At the LAK on r²SCAN geometries level, an In atom (bonded to 5 O; to 6 O without the defect; 2.35 Å from the defect) at an O vacancy (charge 0; the missing O was bonded to 3 In; nearest metals In at 1.4 Å, In at 2.1 Å, In at 2.4 Å, In at 3.3 Å and In at 3.3 Å) in non-crystalline In-Zn oxide of metal composition In:Zn = 2:1 (remark: such values missed their lab check, which had only other elements; a learned potential made the glass; the sign means little, as η is near 1) shows a quadrupole coupling C_Q of ¹¹⁵In of 183 MHz.

According to HSE06 on r²SCAN geometries, an In atom (bonded to 5 O at 2.04 to 2.19 Å) in InGaZnO4 in a low-density amorphous state at 5.53 g/cm³ (defect-free, quenched sample 5) (remark: such values missed their lab check, which had only other elements; a learned potential made the glass) has a quadrupole coupling C_Q of ¹¹⁵In of 193 MHz.